DFT results

splitting of molecularly adsorbed B2 into 2 B adatoms on Co/Si-terminated CoSi(100) by rev-vdW-DF2 (remark: not checked against measurements; the surface itself rearranges) → reaction energy for separately adsorbed reactants and products 1.82 eV
the reaction CH2CHCHCO* → CHCHCHCO* + H* on Ru(0001) by r2SCAN+rVV10//rev-vdW-DF2 (remark: not checked against measurements) → reaction energy for separately adsorbed reactants and products -0.44 eV
the reaction CH2NH* → CH2* + NH* on Si-terminated hexagonal MoSi2(10-11) by RPBE//rev-vdW-DF2 (remark: not checked against measurements) → reaction energy for separately adsorbed reactants and products -0.61 eV
(0001)-oriented AlN (uppermost Al sites ¾ NH2, ¼ NH3) with N-bound MoF5 left by HF elimination between MoF6 and a surface N-H group, reaction MoF5* + H2 → MoHF4* + HF, surface cell area 1.00 nm² by HSE06-D3(BJ)//r2SCAN+rVV10 (remark: not checked against measurements; the adsorbed by-product has given its proton to another atom; the polar slab has an unscreened field; the precursor's own reaction is doubtful; the reference surface relaxed to a lower form) → ΔE, separated reactants → adsorbed products 0.51 eV, E_des of the gaseous product 0.14 eV
the reaction MoO(OH)I2* → MoO2I2* + H* on Mo(111) by rev-vdW-DF2 (remark: this method puts whole depositions too far uphill; a bond is so stretched that an adsorbate may be little more than its pieces) → reaction energy for separately adsorbed reactants and products -0.64 eV
TiN(100) (clean surface), reaction RuCp2 → C10H9Ru* + H* (by C-H scission, with the H going to the surface's N; RuCp2 = bis(cyclopentadienyl)ruthenium) at a full inhibitor layer of pyridine (bound by pyridine → C5H4N* + ½ H2; 4.5 per nm²), less one molecule per cell,, surface cell area 1.78 nm² by r2SCAN+rVV10 (remark: not checked against measurements; other bonds change too; the inhibitors move aside, over an unknown barrier) → ΔE, separated reactants → adsorbed products 1.27 eV
amorphous Al2O3 with 7.2 OH per nm², reaction [C2H3O2]* + Mo(cht)(CO)3 → [C2H3O2]Mo(cht)(CO)2* + CO (Mo(cht)(CO)3 = tricarbonyl(cycloheptatriene)molybdenum) at a full inhibitor layer of acetic acid (bound by AcOH + OH* → C2H3O2* + H2O; 5.4 per nm²), 1.11 nm² cell by r2SCAN+rVV10 (remark: not checked against measurements; one patch of a glass that a learned potential made; the reference layer relaxed to a lower form; the slab has a lower form) → ΔE, separated reactants → adsorbed products 0.58 eV, E(separated products) − E(separated reactants) 0.83 eV
dissociation of adsorbed CFO into adsorbed CF and O on W(110) by r2SCAN+rVV10//rev-vdW-DF2 (remark: not checked against measurements) → reaction energy for separately adsorbed reactants and products -1.89 eV
dissociation of adsorbed CH2CHCHCHCHCHCC into adsorbed CHCHCHCHCHCHCC and H on Cu(111) by optB88-vdW//rev-vdW-DF2 (remark: not checked against measurements) → reaction energy for separately adsorbed reactants and products 0.79 eV
a-Si3N4 with an areal density of 4.3 per nm² for NH2 and 4.3 per nm² for NH, reaction Ru(C6H6)(chd) → Ru(C6H6)* + chd (Ru(C6H6)(chd) = (benzene)(1,3-cyclohexadiene)ruthenium) at a full inhibitor layer of acetic acid (bound by AcOH + NH2* → C2H3O2* + NH3; 4.3 per nm²), less one molecule per cell,, surface cell area 1.16 nm² by optB88-vdW//r2SCAN+rVV10 (remark: not checked against measurements; its edge-sharing tetrahedra may be unusually reactive; one patch of a glass that a learned potential made; the slab has a lower form) → E(separated products) − E(separated reactants) 1.70 eV
methylated amorphous SiO2 (a model of SiOCH), with 2.8 Si-CH3 and 1.4 OH per nm², reaction O-H* + Ru(dmpd)2 → O-Ru(dmpd)* + Hdmpd (Ru(dmpd)2 = bis(2,4-dimethylpentadienyl)ruthenium) at a full inhibitor layer of bis(dimethylamino)dimethylsilane (bound by SiMe2(NMe2)2 + H* → SiC4H12N* + C2H7N; 0.7 per nm²), 1.45 nm² cell by optB88-vdW//r2SCAN+rVV10 (remark: not checked against measurements; one patch of a glass that a learned potential made; the slab may have a lower form) → ΔE, separated reactants → adsorbed products 1.47 eV, E(separated products) − E(separated reactants) 1.28 eV
amorphous Si2N2O functionalized with NH2 at 1.7/nm², OH at 3.4/nm² and NH at 3.4/nm², reaction O-[C3H9Si]* + MoO2Cl2 → O-MoOCl2(O[C3H9Si])* at a full inhibitor layer of (dimethylamino)trimethylsilane (bound by SiMe3(NMe2) + H* → SiC3H9* + C2H7N; 2.5 per nm²), less one molecule per cell,, surface cell area 1.18 nm² by rev-vdW-DF2//r2SCAN+rVV10 (remark: not checked against measurements; its edge-sharing tetrahedra may be unusually reactive; one patch of a glass that a learned potential made; the slab has a lower form) → ΔE, separated reactants → adsorbed products -0.20 eV
the reaction Mo(cyclo[CCHCHCHCHCH])(C6H6)* → Mo(C6H6)* + cyclo[CCHCHCHCHCH]* on Mo/N-terminated β-Mo2N(001) by optB88-vdW//rev-vdW-DF2 (remark: this method puts whole depositions too far uphill) → reaction energy for separately adsorbed reactants and products 0.67 eV
the reaction ZrI4* + H* → ZrI3* + HI* on Si-terminated ZrSi2(021) (axes c < a < b) by RPBE//rev-vdW-DF2 (remark: this method puts whole depositions too far uphill) → reaction energy for separately adsorbed reactants and products 1.21 eV
surface reaction CHNH2_ads → CHNH_ads + H_ads on C54-type TiSi2(131) terminated by both Si and Ti atoms (axis convention a < b < c) by optB88-vdW//rev-vdW-DF2 (remark: not checked against measurements) → reaction energy for separately adsorbed reactants and products -0.09 eV
reaction Hf(Cp)* + H* → Hf* + CpH* on Si-terminated HfSi(210) (axes b < c < a) by rev-vdW-DF2 (remark: this method puts whole depositions too far uphill) → reaction energy for separately adsorbed reactants and products 2.15 eV